Calculated properties

Task: estimate the AM05 result for SnPdTe (space group F-43m, no. 216).
Answer: incompressibility 86 GPa